First-principles data

[r²SCAN+rVV10] α-cristobalite SiO2(101) surface with 4.9 single silanol groups per nm², band of the C-O stretch of O bonded to C and Hf (mixed with the rock of CH3 bonded to C; the higher in wavenumber of 2 such; one mode per cell) at the reacting site after the step O-HfCl3* + iPrOH → O-HfCl2(OiPr)* + HCl (earlier: HfCl4 binds at O-H and loses Cl as HCl), 1.6 nm² per periodic cell (remark: the product may have lower forms): average length of the bonds undergoing the stretching vibration = 1.421 Å, axial component of the bond's Cartesian interatomic force constant = 16.0 eV/Å², share of the assigned vibration in the band = 52 %